Computed values

BaCaCdPAs (Cmc21, orthorhombic) | DFT (PBEsol) | formation energy -0.99 eV per atom